First-principles data

ordered Ge0.5Si4.5C (space group Pmm2) (+1.6% uniaxial strain along [100]) was studied in DFT-r2SCAN (remark: without LO-TO splitting), where its maximum zone-center phonon frequency (no LO-TO splitting) equals 624 cm⁻¹.
ZrCuIn (space group F-43m) (on the lattice of ZrAuIn) was studied in DFT-r2SCAN (remark: without LO-TO splitting), where its maximum zone-center phonon frequency (no LO-TO splitting) equals 170 cm⁻¹.
Within DFT-r2SCAN, Ba2YAsO6 (space group Fm-3m) (remark: without LO-TO splitting) is found to have a maximum zone-center phonon frequency (no LO-TO splitting) of 744 cm⁻¹.
Within EAM (force field), NiAu (space group P4/nmm) (remark: without LO-TO splitting) is found to have a maximum zone-center phonon frequency (no LO-TO splitting) of 223 cm⁻¹.
Ir2Pt (space group Immm) was studied in DFT-r2SCAN (remark: without LO-TO splitting), where its maximum zone-center phonon frequency (no LO-TO splitting) equals 164 cm⁻¹.
CaCu2SiS4 (space group I-42m) was studied in DFT-r2SCAN (remark: without LO-TO splitting), where its maximum zone-center phonon frequency (no LO-TO splitting) equals 515 cm⁻¹.
cubic perovskite CaSnO3 (space group Pm-3m) was studied in DFT (LDA) (remark: without LO-TO splitting), where its maximum zone-center phonon frequency (no LO-TO splitting) equals 776 cm⁻¹.
D022 vanadium trialuminide (+1% biaxial strain in the (110) plane, other dimensions held) was studied in HISS (remark: without LO-TO splitting), where its maximum zone-center phonon frequency (no LO-TO splitting) equals 410 cm⁻¹.
BePbGe2P4 (space group I-4) (on the lattice of BeCdGe2P4) was studied in DFT-r2SCAN (remark: without LO-TO splitting), where its maximum zone-center phonon frequency (no LO-TO splitting) equals 536 cm⁻¹.
Hf3C2N (space group P-3m1) (+5.4% shear strain between [0001] and [1-100]) was studied in DFT-PBEsol (remark: without LO-TO splitting), where its maximum zone-center phonon frequency (no LO-TO splitting) equals 683 cm⁻¹.
Zr3Ti3Ge2Si (space group P-62m) was studied in DFT-PBEsol (remark: without LO-TO splitting), where its maximum zone-center phonon frequency (no LO-TO splitting) equals 437 cm⁻¹.
Zr2FeIn (space group P4/mmm) was studied in PET-OMat-S (machine-learned potential) (remark: without LO-TO splitting), where its maximum zone-center phonon frequency (no LO-TO splitting) equals 205 cm⁻¹.
Rh5Ge3 (space group Cmmm) (on the lattice of Rh5Sn3) was studied in DFT-r2SCAN (remark: without LO-TO splitting), where its maximum zone-center phonon frequency (no LO-TO splitting) equals 203 cm⁻¹.
LaYAuZn (space group P4mm) was studied in MACE-MPA-0 (machine-learned potential) (remark: without LO-TO splitting), where its maximum zone-center phonon frequency (no LO-TO splitting) equals 120 cm⁻¹.
Within DFT-PBEsol, Sn3Si2Ge (space group Imm2) (-1.5% biaxial strain in the (001) plane, other dimensions held) (remark: without LO-TO splitting) is found to have a maximum zone-center phonon frequency (no LO-TO splitting) of 395 cm⁻¹.
GaAl5P3As3 (space group Pmm2) was studied in DFT-r2SCAN (remark: without LO-TO splitting), where its maximum zone-center phonon frequency (no LO-TO splitting) equals 444 cm⁻¹.